Simulation summary

compound  space group  case  method  calculated energy band gap [eV]
GeSi2O6  C222  -1.5% biaxial strain in the (001) plane, other dimensions held  GGA-PBE  5.1
B3AlN2As2  P3m1  -  AM05  0.0
barium strontium titanium oxide (Ba2SrTi3O9)  P4mm  -  HSE  3.3
HfZrSi2O8  I-4m2  -  SCAN  5.4